Simulation summary

Compound & Space group & Case & Method & Result \\
\hline
Sn$_2$Ga$_5$In$_4$ & No. 10 & 119Sn Mössbauer spectroscopy & DFT-r2SCAN & Sn Mössbauer shift δ (w.r.t. CaSnO$_3$ or SnO$_2$) 2.70 mm/s; quadrupole splitting ΔE$_Q$ of Sn 0.66 mm/s; electric field gradient V$_{zz}$ at Sn -7.59 ×10²¹ V/m²; (V$_{xx}$ − V$_{yy}$)/V$_{zz}$ at the Sn site 0.55 \\
La$_8$Ge$_3$SbTe$_4$ & No. 166 & - & r²SCAN+rVV10 & electric field gradient V$_{zz}$ at Ge 1.19 ×10²¹ V/m²; (V$_{xx}$ − V$_{yy}$)/V$_{zz}$ at the Ge site 0.59; magnitude of e²qQ/h at the Ge site 5.63 MHz; highest nuclear quadrupole resonance frequency of germanium 0.911 MHz; electric field gradient V$_{zz}$ at Sb 2.34 ×10²¹ V/m²; (V$_{xx}$ − V$_{yy}$)/V$_{zz}$ at the Sb site 0.00 \\
CoYb$_3$ & No. 62 & - & DFT-r2SCAN & Yb-5d N(E$_F$) per eV per Yb atom 0.44; Yb-4f N(E$_F$) per eV per Yb atom 1.20; Co-3d N(E$_F$) per eV per Co atom 0.89 \\
Zn$_3$PtSc & No. 221 & - & DFT-r2SCAN & Sc-3d N(E$_F$) per eV per Sc atom 1.38; Pt-5d N(E$_F$) per eV per Pt atom 0.20; Zn-3d N(E$_F$) per eV per Zn atom 0.013 \\
Nd$_2$CN$_2$S$_2$ & No. 12 & - & DFT-r2SCAN & m$_h$ at 7° to [100] 1.2 m0; effective mass of holes in the b direction 1.8 m0; hole effective mass at 7° from the normal to the ab plane 1.9 m0 \\
ThCrS$_3$ & No. 62 & - & DFT-r2SCAN & effective mass of holes in the b direction 4.6 m0; hole effective mass along c 6.2 m0; hole mass along the a-axis 7.7 m0 \\
ZnSrP$_{14}$ & No. 62 & - & DFT-r2SCAN & convex hull distance ΔE$_{hull}$ 0.0 meV per atom; atomisation energy per atom 3.45 eV atom⁻¹; density 2.92 g/cm3 \\
Al$_4$AuScGe$_2$ & No. 166 & - & DFT-r2SCAN & R at λ = 450 nm 49 %; R at λ = 550 nm 54 %; R at λ = 633 nm 50 %; R at λ = 650 nm 49 % \\
AuK$_5$O$_2$Se & No. 123 & - & r²SCAN+rVV10 & bulk modulus B$_0$ 29 GPa \\
KTaP$_2$O$_8$ & No. 147 & - & r²SCAN shifted to the HSE06 gap & static refractive index n(0) 1.68; ε$_∞$ 2.82; index of refraction n for 589 nm light 1.71; static electronic birefringence 0.020; birefringence (λ = 589 nm) 0.020; Abbe value 36 \\
1:2 ordered perovskite Nb$_2$CaBa$_3$O$_9$ & - & - & DFT-HSE06 & calculated bandgap energy 4.3 eV \\
PuScPbO$_6$ & No. 163 & - & DFT-r2SCAN & calculated smallest valence-to-conduction band separation at the same k-point 1.46 eV; calculated E$_g$^SOC 1.15 eV \\
Ti$_2$Ni$_3$Li$_5$O$_{10}$ & No. 2 & - & r²SCAN+U & N$_v$ at 300 K 3.1e+20 per cm³; energy offset ΔE to the next same-spin valence band 0.12 eV; energy distance to the opposite-spin VBM 0.63 eV \\
CrPO4·H2O & C2/c & - & r²SCAN+U & mean Cr Bader volume 7.8 Å3; mean H Bader volume 1.3 Å3; mean P Bader volume 2.7 Å3; mean O Bader volume 14.0 Å3 \\
InMo$_4$Ti$_5$ & No. 123 & - & DFT-r2SCAN & minimum titanium–molybdenum bond distance d$_{min}$ 2.65 Å; minimum titanium–indium bond distance d$_{min}$ 2.96 Å \\
VCr$_2$Tl$_2$Se$_6$ & No. 12 & - & DFT-r2SCAN & N(E$_F$) 0.29 per eV per atom \\
Y$_8$CP$_3$Te$_4$ & No. 166 & - & r²SCAN+rVV10 & minimum yttrium–carbon bond distance d$_{min}$ 2.61 Å; minimum yttrium–phosphorus bond distance d$_{min}$ 2.77 Å; minimum yttrium–tellurium bond distance d$_{min}$ 3.08 Å \\
Al$_4$YLa$_3$ & No. 123 & - & DFT-r2SCAN & R at λ = 450 nm 64 %; R at λ = 550 nm 58 %; R at λ = 633 nm 63 %; R at λ = 650 nm 64 % \\
Ti$_2$Ga$_2$La$_8$O$_{19}$ & No. 6 & - & DFT-r2SCAN & mean La Bader volume 19.0 Å3; mean Ga Bader volume 11.3 Å3; mean Ti Bader volume 7.8 Å3; mean O Bader volume 16.0 Å3 \\
TmRh2Ge2 & I4/mmm, No. 139 & - & DFT-r2SCAN & formation enthalpy -0.9 eV atom⁻¹ \\
RbNa2Cu3P2 & R-3m & - & r²SCAN shifted to the HSE06 gap & n$_o$(589 nm) 4.39; n (E ∥ c, λ = 589 nm) 2.99 \\
Be$_2$K$_2$F$_7$ & No. 12 & - & DFT-r2SCAN & formation enthalpy -3.0 eV atom⁻¹ \\
Ag$_7$Pd$_3$ & No. 12 & - & DFT-r2SCAN & mean Pd Bader volume 17.1 Å3; mean Ag Bader volume 16.2 Å3 \\
ordered SrPd$_2$Sn$_{0.5}$Si$_{1.5}$ & No. 115 & - & DFT-r2SCAN & DOS(E$_F$) (with SOC) 0.44 per eV per atom \\